First-principles data

Sc4Se3SCl4 (Fmm2), -1% biaxial strain in the (001) plane
functional: HSE06+D3(BJ)
remark: without LO-TO splitting
highest Γ-point phonon frequency: 348 cm-1

In4AlN5 (R3m)
functional: PET-OMat-S (machine-learned potential)
remark: without LO-TO splitting
highest Γ-point phonon frequency: 717 cm-1

Sc2Sr2Si2PN5 (P1)
functional: GGA-PBEsol
remark: without LO-TO splitting
highest Γ-point phonon frequency: 903 cm-1

Ta2O5 (Pmmn), +3% uniaxial strain along [010]
functional: GGA-PBEsol
remark: without LO-TO splitting
highest Γ-point phonon frequency: 943 cm-1

CuCo3Ta2 (R-3m), +4.5% shear strain between [0001] and [1-100]
functional: r²SCAN
remark: without LO-TO splitting
highest Γ-point phonon frequency: 402 cm-1

C2BiO3 (C2/m), -2.4% biaxial strain in the (100) plane, other dimensions held
functional: MACE-MPA-0+D3(BJ) (machine-learned potential)
remark: without LO-TO splitting
highest Γ-point phonon frequency: 1768 cm-1

Hf3Sr3Sb2P4 (P-1)
functional: HSE
remark: without LO-TO splitting
highest Γ-point phonon frequency: 319 cm-1

CuRh2Hf (P4/mmm)
functional: GGA-PBEsol
remark: without LO-TO splitting
highest Γ-point phonon frequency: 218 cm-1